First-principles data

crystal; space group; case; functional; remark; surface energy [J/m²]; observed
Cl1 Mg2 P1 (112̄0) surface; P3m1; d_slab = 11.9 Å; TPSS; doubtful: it includes the strain energy of another functional's geometry; 0.6; -
Pt1 Sn4 (001) surface; Ccce; d_slab = 12.8 Å; PBE; doubtful: it includes the strain energy of another functional's geometry; 0.6; -
RuSe2; Pa-3; (001) surface, 11.9 Å film; PBEsol; -; 1.2; -
β-tin-type InSb (100) surface; -; d_slab = 11.6 Å; PET-MAD-S 1.6 (machine-learned potential); -; 0.3; -
C1 Si1 (100) surface; Pmma; d_slab = 9.0 Å; r2SCAN; -; 1.6; C1 Si1 (phase not stated): mean surface energy 2.8 J/m² (ceramic)
Ag1 Cu1 (112̄0) surface; R3̄m; d_slab = 9.6 Å; PET-OMAD-S (machine-learned potential); -; 1.4; -
Ga3 Sn1 (010) surface; Cm; d_slab = 7.8 Å; PBE; -; 0.2; -
Lu1 Na1 S1 Se1 (100) surface; I4₁md; d_slab = 11.2 Å; vdW-DF-cx; doubtful: it includes the strain energy of another functional's geometry; 0.5; -
m-HfO₂ (001) surface; -; d_slab = 7.8 Å; PBEsol; -; 1.7; -
NdPt3; Pm-3m; (111) surface, 4.7 Å film; MACE-MPA-0 (machine-learned potential); -; 1.1; -
O4 Ti1 W1 (001) surface; P2₁/c; d_slab = 9.9 Å; r2SCAN; doubtful: it includes the strain energy of another functional's geometry; 0.9; -
Ag2 Cl5 Na3 (112̄0) surface; R3̄m; d_slab = 8.1 Å; PBE; -; 0.2; -
2H delafossite CuInO₂ (112̄0) surface; -; d_slab = 5.0 Å; PBEsol+D3; doubtful: it includes the strain energy of another functional's geometry; 1.3; -
half-Heusler MnPtSb (110) surface; -; d_slab = 10.9 Å; PET-OMat-S (machine-learned potential); -; 1.0; -
ordered Sn₀.₅Si₀.₅O₂ (010) surface; Cmmm; d_slab = 6.4 Å; PBEsol; -; 1.1; -
Pt1 Si1 Zr1 (010) surface; Pnma; d_slab = 7.8 Å; SCAN; doubtful: it includes the strain energy of another functional's geometry; 2.5; -
K1 S1 Sc1 Te1 (112̄0) surface; R3m; d_slab = 4.1 Å; PBEsol; doubtful: it includes the strain energy of another functional's geometry; 0.3; -
Ti3CN2; C2/m; (100) surface, 9.0 Å film; PET-OMat-S (machine-learned potential); -; 3.2; -
Nb₂AlC MAX phase (101̄0) surface; P6₃/mmc; d_slab = 13.5 Å; MACE-MPA-0 (machine-learned potential); -; 2.6; -
Li2Ga; Cmcm; (010) surface, 18.7 Å film; PBEsol+D3(BJ); -; 1.7; -
Se1 Ti1 (001) surface; Pnma; d_slab = 12.3 Å; PBE; doubtful: it includes the strain energy of another functional's geometry; 1.1; -
CrB-type NiB (001) surface; -; d_slab = 4.5 Å; PBE; doubtful: it includes the strain energy of another functional's geometry; 2.6; -
As2 Ta1 (100) surface; C2/m; d_slab = 12.2 Å; PET-OMat-S (machine-learned potential); -; 1.2; -
B20 CoSi (001) surface; P2₁3; d_slab = 6.6 Å; PET-MAD-S 1.6 (machine-learned potential); -; 2.1; -